DFT results

NaCr7O12 [Im-3] by PBE+U => calculated band gap on the k-point mesh, which may exceed the true gap (0 if below 0.1 eV) 0.00 eV